Calculated properties

Ag (silver) (space group R-3m), (0001) surface plane, 4.7 Å thick layer / PBE+D3 (remark: doubtful) / density of states within about 0.2 eV of the Fermi level: 0.298 states/eV per atom
N2TaW (space group P3m1), (11-20) surface plane, 9.1 Å thick layer / PBEsol / density of states within about 0.2 eV of the Fermi level: 0.429 states/eV per atom